First-principles data

[EAM (force field)] Ti2PtAu (space group P4/mmm), (110) surface, 6.0 Å film: surface energy = 1.41 J/m²
[PBE+D3] delafossite CuInO2 (space group R-3m), (11-20) surface, 10.1 Å film (remark: doubtful: it includes the strain energy of another functional's geometry): surface energy = 1.09 J/m²
[PBEsol] trigonal Au2Cu (space group P-3m1, #164), (0001) surface plane, d_slab = 6.6 Å: surface energy = 0.83 J/m²
[PBEsol] monoclinic PtPdSi2 (space group P21/m, #11), (010) surface plane, d_slab = 5.4 Å (remark: doubtful: it includes the strain energy of another functional's geometry): surface energy = 1.71 J/m²
[PET-MAD-S 1.6 (machine-learned potential)] trigonal ordered AlAs0.5Sb0.5 (space group P3m1, #156), (11-20) surface plane, d_slab = 6.3 Å: surface energy = 0.63 J/m²
[PBE] rhombohedral TaNb2N3 (space group R32, #155), (10-10) surface plane, d_slab = 4.4 Å: surface energy = 2.95 J/m²
[MACE-MPA-0 (machine-learned potential)] TiO2(B), (110) surface plane, d_slab = 10.7 Å: surface energy = 0.56 J/m² [expt.: TiO2 (rutile, P42/mnm): mean surface energy = 2.2 J/m² (anhydrous surface)]
[PBEsol] α-MoB2 (space group P6/mmm, #191), (11-20) surface plane, d_slab = 7.5 Å: surface energy = 2.61 J/m²
[PBEsol] hexagonal NaSnN (space group P63mc, #186), (11-20) surface plane, d_slab = 5.0 Å: surface energy = 0.94 J/m²
[PBEsol] Ti2CN (space group R-3m), (10-10) surface, 3.5 Å film (remark: doubtful: it includes the strain energy of another functional's geometry): surface energy = 3.01 J/m²
[PBE] orthorhombic ScNb2VB4 (space group Amm2, #38), (010) surface plane, d_slab = 8.3 Å: surface energy = 3.13 J/m²
[MEAM (force field)] MoSi2-type Ti2Pd (space group I4/mmm, #139), (100) surface plane, d_slab = 7.7 Å: surface energy = 2.86 J/m²